Calculated properties

According to r2SCAN, Sr5Ge3 (I4/mcm) (remark: doubtful: the average over energy may be far from the value at the Fermi level itself, and can even change the other way) has a density of states within about 0.4 eV of the Fermi level of 0.462 states/eV per atom.

According to GAM, Mn3Ga2Al (#65) has a density of states within about 0.2 eV of the Fermi level of 0.673 states/eV per atom, a spin polarisation near the Fermi level of -26.88 % and a largest spin moment on one atom of 3.035 μB.

According to HSE06+D3(BJ), an indium atom occupying a platinum lattice site (next to 3 Se and 3 Te) in Pt5Se6Te4 (#164) (substituted fraction x = 1/20) (remark: doubtful: it includes the strain energy of another functional's geometry) has a substitution energy of 0.06 eV.

At the HSE06 level, a neutral Ge vacancy (site 2 of 4) in Sn5Ge7 (P2) (24-atom cell, Sn-rich) (remark: doubtful: it includes the strain energy of another functional's geometry) shows a formation energy of 1.95 eV.